Simulation summary

When a (101)-oriented CsRb₂BN₂ surface (P4₂/mnm) is calculated with r2SCAN+rVV10, the ionization potential (IP) is 1.11 eV.

When TlAg3Te2 (C2/m) is calculated with r2SCAN+rVV10, the calculated smallest valence-to-conduction band separation at the same k-point is 0.72 eV.

We ran hybrid DFT (HSE06) on ScSBr (Pmmn) and found that its calculated smallest valence-to-conduction band separation at the same k-point is 3.13 eV.

We ran DFT (r2SCAN) on LaMgSi (Pnma) and found that its magnetic moment per atom is 0.00 Bohr magnetons per atom.